Calculated properties

At the r2SCAN+rVV10 level, the reaction S-S + CH3OH → S-OCH3 + H-S of one molecule with one S-S bond in a-GeS2 (at one 2.05 Å bond picked as typical, with the attacked S bonded to 1 S and 1 Ge, and the leaving S to 1 S and 1 Ge at an angle of 93° to the bond, before the molecule comes) (remark: a learned potential made the glass) shows a Bader charge of the attacked S of -0.31 e and a Bader charge of the leaving S of -0.32 e.